First-principles data

[r2SCAN on r2SCAN+rVV10 geometries] amorphous-phase Zr2Al2O7, one N2 molecule, in the limiting constriction of one cell, whose centre lies 1.51 Å from the nearest atom of the undistorted network, shortest contact 2.17 Å for N···O (remark: not checked against measurements; a learned potential made the glass; bonds of the glass change; for the intact gas, which may also react with the glass; the gas is partly an ion, which semilocal DFT favours; a lower path may be missing): overall permeation barrier along the optimal minimum-energy path (MEP) through the glass, referenced to the isolated gas species = 6.09 eV, overall diffusion barrier along the optimal minimum-energy path (MEP) through the glass, referenced to the lowest-energy site = 3.94 eV
[PBE0-D3(BJ) on r2SCAN+rVV10 geometries] amorphous-phase MgAl2O4, one Kr atom, at one cell's bottleneck, in a ring of 5 Al and 5 O atoms, centred 1.59 Å from the nearest atom of the undisturbed glass, closest contact Kr to O 2.54 Å (remark: not checked against measurements; a learned potential made the glass; bonds of the glass change; a lower path may be missing; the top is approximate, as no saddle converged): overall permeation barrier along the optimal minimum-energy path (MEP) through the glass, referenced to the isolated gas species = 4.99 eV, overall diffusion barrier along the optimal minimum-energy path (MEP) through the glass, referenced to the lowest-energy site = 3.88 eV
[r2SCAN+rVV10] amorphous-phase Y2Si2O7, one He atom, at one cell's bottleneck, in a ring of 3 Y, 1 Si and 4 O atoms, centred 1.77 Å from the nearest atom of the undisturbed glass, closest contact He to O 2.12 Å (remark: not checked against measurements; a learned potential made the glass; bonds of the glass change): overall permeation barrier along the optimal minimum-energy path (MEP) through the glass, referenced to the isolated gas species = 0.96 eV, overall diffusion barrier along the optimal minimum-energy path (MEP) through the glass, referenced to the lowest-energy site = 0.92 eV, change in the permeation barrier due to zero-point motion = 0.07 eV
[rev-vdW-DF2 on r2SCAN+rVV10 geometries] amorphous-phase GeSe2, one Ne atom (remark: not checked against measurements; a learned potential made the glass; in some cells the top is approximate, as no saddle converged): median activation energy of permeability for 5 model cells (peak of the lowest-barrier path across the glass, gas-phase reference) = 0.41 eV, diffusion energy barrier ΔE_diff (top of the easiest pathway through the glass, with the lowest-energy site as zero), median value for 5 cells = 0.49 eV
[PBE0-D3(BJ) on r2SCAN+rVV10 geometries] amorphous-phase Hf2Si2O5N2, one Ar atom, in the limiting constriction of one cell, whose centre lies 1.04 Å from the nearest atom of the undistorted network, shortest contact 2.51 Å for Ar···O (remark: not checked against measurements; a learned potential made the glass; bonds of the glass change; what the saddle joins is unconfirmed; the top is approximate, as no saddle converged): overall permeation barrier along the optimal minimum-energy path (MEP) through the glass, referenced to the isolated gas species = 4.59 eV, overall diffusion barrier along the optimal minimum-energy path (MEP) through the glass, referenced to the lowest-energy site = 4.89 eV
[r2SCAN on r2SCAN+rVV10 geometries] amorphous Sc2O3, one He atom, at one cell's bottleneck, in a ring of 3 Sc and 3 O atoms, centred 1.82 Å from the nearest atom of the undisturbed glass, closest contact He to O 2.01 Å (remark: not checked against measurements; a learned potential made the glass): overall permeation barrier along the optimal minimum-energy path (MEP) through the glass, referenced to the isolated gas species = 1.74 eV, overall diffusion barrier along the optimal minimum-energy path (MEP) through the glass, referenced to the lowest-energy site = 1.07 eV
[rev-vdW-DF2 on r2SCAN+rVV10 geometries] amorphous-phase La2Si2O7, one triplet O2 molecule, one amorphous cell, at the diffusion path's bottleneck, nearest atom 1.36 Å from its center in the gas-free matrix, minimum penetrant–matrix distance O–O 2.51 Å (remark: not checked against measurements; a learned potential made the glass; bonds of the glass change; the search can miss sites where the gas takes an electron or reacts; a lower path may be missing): overall permeation barrier along the optimal minimum-energy path (MEP) through the glass, referenced to the isolated gas species = 2.15 eV, overall diffusion barrier along the optimal minimum-energy path (MEP) through the glass, referenced to the lowest-energy site = 2.15 eV
[PBE0-D3(BJ) on r2SCAN+rVV10 geometries] glassy SiO2 of low density, one NO molecule, in the limiting constriction of one cell, whose centre lies 2.93 Å from the nearest atom of the undistorted network, shortest contact 2.95 Å for N···O (remark: not checked against measurements; the glass is a bond-switching model; the search can miss sites where the gas takes an electron or reacts; what the saddle joins is unconfirmed; the top is approximate, as no saddle converged): overall permeation barrier along the optimal minimum-energy path (MEP) through the glass, referenced to the isolated gas species = -0.15 eV, overall diffusion barrier along the optimal minimum-energy path (MEP) through the glass, referenced to the lowest-energy site = 0.12 eV
[r2SCAN on r2SCAN+rVV10 geometries] amorphous-phase InGaZnO4, one Ne atom, at one cell's bottleneck, in a ring of 2 Ga, 2 In, 1 Zn and 5 O atoms, centred 1.79 Å from the nearest atom of the undisturbed glass, closest contact Ne to O 2.31 Å (remark: not checked against measurements; a learned potential made the glass; bonds of the glass change): overall permeation barrier along the optimal minimum-energy path (MEP) through the glass, referenced to the isolated gas species = 2.25 eV, overall diffusion barrier along the optimal minimum-energy path (MEP) through the glass, referenced to the lowest-energy site = 1.63 eV
[rev-vdW-DF2 on r2SCAN+rVV10 geometries] amorphous WO3, one Ar atom, at one cell's bottleneck, centred 2.71 Å from the nearest atom of the undisturbed glass, closest contact Ar to O 2.97 Å (remark: not checked against measurements; a learned potential made the glass; its cells are open ones, with large voids; a lower path may be missing; the top is approximate, as no saddle converged): overall permeation barrier along the optimal minimum-energy path (MEP) through the glass, referenced to the isolated gas species = -0.07 eV, overall diffusion barrier along the optimal minimum-energy path (MEP) through the glass, referenced to the lowest-energy site = 0.15 eV
[rev-vdW-DF2 on r2SCAN+rVV10 geometries] amorphous-phase ZnSnO3, one H2O molecule, at one cell's bottleneck, in a ring of 3 Sn, 2 Zn and 5 O atoms, centred 1.67 Å from the nearest atom of the undisturbed glass, closest contact H to O 1.27 Å (remark: not checked against measurements; a learned potential made the glass; bonds of the glass change; for the intact gas, which may also react with the glass): overall permeation barrier along the optimal minimum-energy path (MEP) through the glass, referenced to the isolated gas species = 2.81 eV
[r2SCAN on r2SCAN+rVV10 geometries] amorphous SiO_x (x = 1.5) in a supercell of composition Si44O66, one HF molecule, at one cell's bottleneck, in a ring of 7 Si and 7 O atoms, centred 2.33 Å from the nearest atom of the undisturbed glass, closest contact H to O 1.53 Å (remark: not checked against measurements; the glass is a bond-switching model): overall permeation barrier along the optimal minimum-energy path (MEP) through the glass, referenced to the isolated gas species = 0.20 eV, overall diffusion barrier along the optimal minimum-energy path (MEP) through the glass, referenced to the lowest-energy site = 0.67 eV
[PBE0-D3(BJ) on r2SCAN+rVV10 geometries] amorphous-phase Na2Si2O5, one H2O molecule, at one cell's bottleneck, in a ring of 4 Na, 2 Si and 6 O atoms, centred 0.4 Å from the nearest atom of the undisturbed glass, closest contact H to O 1.60 Å (remark: not checked against measurements; a learned potential made the glass; bonds of the glass change; for the intact gas, which may also react with the glass; a lower path may be missing): overall permeation barrier along the optimal minimum-energy path (MEP) through the glass, referenced to the isolated gas species = 0.27 eV, overall diffusion barrier along the optimal minimum-energy path (MEP) through the glass, referenced to the lowest-energy site = 1.41 eV
[rev-vdW-DF2 on r2SCAN+rVV10 geometries] amorphous-phase ZrSiO4, one triplet O2 molecule, at one cell's bottleneck, in a ring of 1 Zr, 5 Si and 6 O atoms, centred 1.55 Å from the nearest atom of the undisturbed glass, closest contact O to Zr 2.33 Å (remark: not checked against measurements; a learned potential made the glass; the search can miss sites where the gas takes an electron or reacts; a lower path may be missing): overall permeation barrier along the optimal minimum-energy path (MEP) through the glass, referenced to the isolated gas species = 2.09 eV, overall diffusion barrier along the optimal minimum-energy path (MEP) through the glass, referenced to the lowest-energy site = 2.20 eV
[r2SCAN on r2SCAN+rVV10 geometries] organosilicate glass (SiCOH) with one methyl group to each Si (modelled as Si22C22O33H66), one NO molecule (remark: not checked against measurements; the glass is a bond-switching model; the search can miss sites where the gas takes an electron or reacts; in some cells the gas only turns or shifts at the saddle, or the barrier is only a lower bound for its path, or a lower path may be missing, or what the saddle joins is unconfirmed, or the top is approximate, as no saddle converged, or one of the path's saddles is unconfirmed, so the barrier may be too low): median activation energy of permeability for 5 model cells (peak of the lowest-barrier path across the glass, gas-phase reference) = 0.29 eV, diffusion energy barrier ΔE_diff (top of the easiest pathway through the glass, with the lowest-energy site as zero), median value for 5 cells = 0.37 eV
[r2SCAN on r2SCAN+rVV10 geometries] amorphous-phase LaAlO3, one Ne atom, at one cell's bottleneck, in a ring of 1 Al, 3 La and 4 O atoms, centred 1.43 Å from the nearest atom of the undisturbed glass, closest contact Ne to O 2.36 Å (remark: not checked against measurements; a learned potential made the glass; bonds of the glass change; the top is approximate, as no saddle converged): overall permeation barrier along the optimal minimum-energy path (MEP) through the glass, referenced to the isolated gas species = 2.24 eV, overall diffusion barrier along the optimal minimum-energy path (MEP) through the glass, referenced to the lowest-energy site = 1.95 eV
[rev-vdW-DF2 on r2SCAN+rVV10 geometries] hydrogenated amorphous silicon, with 10% H (modelled as H12Si108), one Xe atom, at one cell's bottleneck, in a ring of 15 Si atoms, centred 1.26 Å from the nearest atom of the undisturbed glass, closest contact Xe to H 2.64 Å (remark: not checked against measurements; a learned potential made the glass): overall permeation barrier along the optimal minimum-energy path (MEP) through the glass, referenced to the isolated gas species = 4.29 eV, overall diffusion barrier along the optimal minimum-energy path (MEP) through the glass, referenced to the lowest-energy site = 3.07 eV
[PBE0-D3(BJ) on r2SCAN+rVV10 geometries] amorphous-phase MgSiO3, one H2O molecule, in the limiting constriction of one cell, whose centre lies 1.51 Å from the nearest atom of the undistorted network, shortest contact 1.69 Å for H···O (remark: not checked against measurements; a learned potential made the glass; for the intact gas, which may also react with the glass; the gas reacts beyond the saddle; one of the path's saddles is unconfirmed, so the barrier may be too low; a lower path may be missing; the top is approximate, as no saddle converged): overall permeation barrier along the optimal minimum-energy path (MEP) through the glass, referenced to the isolated gas species = 1.56 eV, overall diffusion barrier along the optimal minimum-energy path (MEP) through the glass, referenced to the lowest-energy site = 3.05 eV
[rev-vdW-DF2 on r2SCAN+rVV10 geometries] amorphous-phase Al2O3, one triplet O2 molecule, in the limiting constriction of one cell, whose centre lies 1.63 Å from the nearest atom of the undistorted network, shortest contact 2.02 Å for O···Al (remark: not checked against measurements; a learned potential made the glass; bonds of the glass change; the search can miss sites where the gas takes an electron or reacts; for the intact gas, which may also react with the glass; what the saddle joins is unconfirmed; the gas is partly an ion, which semilocal DFT favours; some of the gas's spin passes to the glass; the barrier is only a lower bound for its path; a lower path may be missing; the top is approximate, as no saddle converged): overall permeation barrier along the optimal minimum-energy path (MEP) through the glass, referenced to the isolated gas species = 4.17 eV, overall diffusion barrier along the optimal minimum-energy path (MEP) through the glass, referenced to the lowest-energy site = 3.42 eV
[rev-vdW-DF2 on r2SCAN+rVV10 geometries] amorphous-phase HfAl2O5, one Ar atom, at one cell's bottleneck, in a ring of 4 Al, 1 Hf and 5 O atoms, centred 1.84 Å from the nearest atom of the undisturbed glass, closest contact Ar to O 2.38 Å (remark: not checked against measurements; a learned potential made the glass): overall permeation barrier along the optimal minimum-energy path (MEP) through the glass, referenced to the isolated gas species = 4.83 eV
[r2SCAN on r2SCAN+rVV10 geometries] amorphous-phase SnO2, one triplet O2 molecule (remark: not checked against measurements; a learned potential made the glass; the search can miss sites where the gas takes an electron or reacts; in some cells the gas is partly an ion, which semilocal DFT favours, or some of the gas's spin passes to the glass, or a lower path may be missing, or what the saddle joins is unconfirmed, or the barrier is only a lower bound for its path, or the top is approximate, as no saddle converged, or one of the path's saddles is unconfirmed, so the barrier may be too low): median activation energy of permeability for 5 model cells (peak of the lowest-barrier path across the glass, gas-phase reference) = 4.05 eV, diffusion energy barrier ΔE_diff (top of the easiest pathway through the glass, with the lowest-energy site as zero), median value for 5 cells = 2.71 eV